rhombohedral PbSn$_{2}$Ir$_{3}$ (space group No. 155); GGA-PBEsol; volume per atom 19.7 Å³/atom